First-principles data

## Mo2NiGa (F-43m, no. 216), at the lattice parameters of Fe2NiGa
DFT-PBEsol results
minimum optical phonon frequency ω_min at the Γ point (imaginary modes negative): 217.9 cm⁻¹